First-principles data

alpha-aluminum(III) oxide in No. 167, defect pair of C incorporated on the O sublattice and Ge incorporated on the Al sublattice, charge 0, spin 1/2, about C1 symmetry, nucleus: C with 1 Ge at 1.83 Å and 3 Al at 1.91 to 2.03 Å, part of the defect and with the most spin
functional: r2SCAN on HSE06 geometries
Voronoi spin population of the atom: 0.744 electrons

polar orthorhombic hafnium(IV) oxide in No. 29, defect pair of N incorporated on the O sublattice and an interstitial H atom, charge +1, spin 1/2, on the O site with 3 Hf at a mean 2.10 Å, about C1 symmetry, nucleus: Hf with 6 O at 2.05 to 2.20 Å, 1 N at 2.13 Å and 1 H at 2.56 Å, 2.13 Å from the atom with the most spin
functional: HSE06 hybrid DFT
remark: this charge is never the stable one; the electron may be partly the host's own
Voronoi spin population of the atom: -0.006 electrons
s-orbital spin population in the atom's PAW sphere: -0.001 electrons
d-orbital spin population in the atom's PAW sphere: -0.005 electrons

hexagonal La2O3 in P-3m1, Hf on La's site next to a vacancy of O, charge -3, spin 1, on the O site with 4 La at a mean 2.39 Å, about Cs symmetry, nucleus: La with 6 O at 2.40 to 3.03 Å, 3.69 Å from the atom with the most spin, mean of 2 alike
functional: r2SCAN on HSE06 geometries
remark: the ground state is unsure
Voronoi spin population of the atom: 0.337 electrons

4H-carborundum in No. 186, Nb incorporated on the Si sublattice, 4H polytype, charge 0, spin 1/2, on the quasi-cubic site of Si, about C1 symmetry, nucleus: Si with 4 C at 1.86 to 1.91 Å, 3.02 Å from the atom with the most spin
functional: r2SCAN on HSE06 geometries
remark: not fully relaxed
Voronoi spin population of the atom: 0.014 electrons

c-elemental silicon, defect pair of substitutional Se and substitutional Te, charge +1, spin 1/2, about C3v symmetry, nucleus: Si with 4 Si at 2.35 to 2.36 Å, 3.68 Å from the atom with the most spin, mean of 6 alike
functional: PBEsol on HSE06 geometries
remark: probably depends on the cell's size; sensitive to the k-mesh
Voronoi spin population of the atom: 0.011 electrons

2H-aluminium nitride, defect pair of C incorporated on the N sublattice and Ga incorporated on the Al sublattice, charge 0, spin 1/2, about C1 symmetry, nucleus: C with 1 Ga at 1.93 Å and 3 Al at 1.94 to 2.04 Å, part of the defect and with the most spin
functional: r2SCAN on HSE06 geometries
Voronoi spin population of the atom: 0.599 electrons

monoclinic ZrO2 in P21/c, Au on Zr's site, charge +2, spin 1/2, about C1 symmetry, nucleus: Au with 6 O at 1.96 to 2.07 Å, part of the defect, 2.89 Å from the atom with the most spin
functional: r2SCAN on HSE06 geometries
Voronoi spin population of the atom: -0.004 electrons

rutile tin(IV) oxide in No. 136, defect pair of Nb incorporated on the Sn sublattice and a vacancy on the Sn sublattice, charge -2, spin 1/2, about C1 symmetry, nucleus: Sn with 6 O at 2.04 to 2.08 Å, 3.98 Å from the atom with the most spin
functional: PBEsol on HSE06 geometries
Voronoi spin population of the atom: -0.001 electrons

diamond-cubic Ge in Fd-3m, Ga on Ge's site next to N on Ge's site, at the measured lattice, charge -1, spin 1/2, about C3v symmetry, nucleus: Ge with 1 N at 2.08 Å and 3 Ge at 2.50 Å, with the most spin, mean of 3 alike
functional: DD-PBE0 on HSE06 geometries
remark: the cell is far too small for this state; sensitive to the k-mesh
Voronoi spin population of the atom: 0.062 electrons

hafnium zirconate in No. 7, defect pair of Ti incorporated on the Hf sublattice and Y incorporated on the Zr sublattice, polar orthorhombic phase, Hf and Zr in alternate (001) planes, charge 0, spin 1/2, about C1 symmetry, nucleus: Y with 8 O at 2.16 to 3.02 Å, part of the defect, 2.38 Å from the atom with the most spin
functional: PBEsol on HSE06 geometries
remark: a lower, rearranged state exists
Voronoi spin population of the atom: 0.000 electrons

beta-Si3N4 in P63/m, Pd on Si's site, charge +1, spin 1/2, about Cs symmetry, nucleus: Si with 4 N at 1.71 to 1.75 Å, 3.13 Å from the atom with the most spin
functional: HSE06 hybrid DFT
Voronoi spin population of the atom: 0.002 electrons
s-orbital spin population in the atom's PAW sphere: 0.001 electrons
spin-up minus spin-down p occupation in the atom's PAW sphere: 0.003 electrons
d-orbital spin population in the atom's PAW sphere: 0.001 electrons

zinc-blende InP in F-43m, Au on In's site, charge +1, spin 3/2, about Td symmetry, nucleus: In with 4 P at 2.56 to 2.57 Å, 8.33 Å from the atom with the most spin, mean of 12 alike
functional: DD-PBE0 on HSE06 geometries
remark: the ground state is unsure
Voronoi spin population of the atom: 0.003 electrons

hafnium(IV) silicate in No. 141, defect pair of Al incorporated on the Si sublattice and Ti incorporated on the Hf sublattice, charge 0, spin 1/2, about Cs symmetry, nucleus: Hf with 8 O at 2.10 to 2.41 Å, 2.41 Å from the atom with the most spin
functional: r2SCAN on HSE06 geometries
Voronoi spin population of the atom: -0.008 electrons

c-boron nitride, antisite B on the N sublattice, charge +1, spin 1/2, about Cs symmetry, nucleus: B with 3 B at 1.60 to 1.73 Å, part of the defect and with the most spin
functional: r2SCAN on HSE06 geometries
remark: the ground state is unsure
Voronoi spin population of the atom: 0.347 electrons

zinc-blende gallium monophosphide in No. 216, defect pair of Si incorporated on the Ga sublattice and Si incorporated on the Ga sublattice, charge +1, spin 1/2, about C2v symmetry, nucleus: Ga with 4 P at 2.35 to 2.37 Å, 7.66 Å from the atom with the most spin, mean of 2 alike
functional: DD-PBE0 on HSE06 geometries
Voronoi spin population of the atom: 0.016 electrons

rutile germanium(IV) oxide, Cr incorporated on the Ge sublattice, charge -1, spin 3/2, about D2h symmetry, nucleus: Cr with 6 O at 1.94 to 1.97 Å, part of the defect and with the most spin
functional: HSE06 hybrid DFT
Voronoi spin population of the atom: 2.814 electrons
s-orbital spin population in the atom's PAW sphere: 0.022 electrons
spin-up minus spin-down p occupation in the atom's PAW sphere: 0.027 electrons
d-orbital spin population in the atom's PAW sphere: 2.801 electrons